Ba4GaO (Pmn21), neutral Ba vacancy (13-fold site), 24-atom cell by HSE (remark: doubtful: a label or description may not fit the structure that was computed) -> density of states within about 0.4 eV of the Fermi level 0.745 states/eV per atom
RuCo2Cu (P4/mmm), neutral ruthenium-on-copper antisite, 32 atoms per supercell by GGA-PBEsol -> density of states within about 0.4 eV of the Fermi level 1.293 states/eV per atom, spin polarisation near the Fermi level -26.23 %, net spin moment of the cell 32.3 μB, largest spin moment on one atom 1.615 μB